formula, symmetry, case, functional, electron effective mass [m₀]
anti-CdCl2-type Cs2O, "R-3m, no. 166", "under biaxial strain of -3.6% in the (0001) plane, other dimensions fixed", PBEsol, 0.35